DFT results

With r²SCAN+rVV10//rev-vdW-DF2, we obtain for the elementary step HCOOH* → COOH* + H* on (CH3)3CN-covered Mo(321) with 3.0 preadsorbed (CH3)3CN per nm² (surface cell area 1.67 nm²) (remark: the same calculation in rev-vdW-DF2 missed its lab check on clean surfaces' barriers; the layer has a lower arrangement that the search missed; counts from the reactant's rearranged layer; the search may have missed a lower arrangement of the layer; any barrier to entering the layer is left out) an ETS relative to the gas-phase reactant of -1.59 eV.